Compound, Symmetry, Method, Remark, Result
orthorhombic Li2Rb3I5, No. 71, r²SCAN, -, harmonic mean of the directional hole effective masses 0.972 m_e
tetragonal HfCaN2, No. 129, r2SCAN+SOC, -, harmonic mean of the directional hole effective masses 0.624 m_e
Rb2CdO2, Ibam, HSE06, doubtful, harmonic mean of the directional hole effective masses 3.212 m_e
Ca2BiTaO6, R-3, PBEsol, -, harmonic mean of the directional hole effective masses 0.571 m_e; Voigt–Reuss–Hill shear modulus 63.14 GPa; modulus of elasticity (Hill average) 163.7 GPa; elastic modulus C11 249.4 GPa; elastic modulus C12 117.2 GPa
tetragonal In2Sc3N5, No. 139, LDA, doubtful: the gap is so narrow that the bands may be inverted, harmonic mean of the directional hole effective masses 0.507 m_e
trigonal Cd2BaO3, No. 164, WC, doubtful, harmonic mean of the directional hole effective masses 1.037 m_e
trigonal Cs6OTeS, No. 156, r2SCAN+D4, doubtful, harmonic mean of the directional hole effective masses 1.692 m_e
tetragonal PtNaPO4, No. 140, r²SCAN, doubtful, harmonic mean of the directional hole effective masses 4.707 m_e
monoclinic Mo3S3SeTe2, No. 8, r2SCAN+D3(BJ), -, harmonic mean of the directional hole effective masses 0.987 m_e
NaAsS2, C2/c, N12, -, harmonic mean of the directional hole effective masses 1.486 m_e; Voigt–Reuss–Hill shear modulus 13.35 GPa; modulus of elasticity (Hill average) 33.88 GPa; ν_VRH 0.269; longitudinal acoustic velocity (polycrystalline average) 3.728 km s⁻¹
hexagonal Na2Cs4PAs, No. 187, PBEsol, -, harmonic mean of the directional hole effective masses 2.351 m_e; Voigt–Reuss–Hill shear modulus 6.70 GPa; modulus of elasticity (Hill average) 16.66 GPa; elastic modulus C11 27.98 GPa; elastic modulus C12 10.88 GPa
tetragonal Mg2Na2PSb, No. 99, MGGAC, doubtful, harmonic mean of the directional hole effective masses 0.565 m_e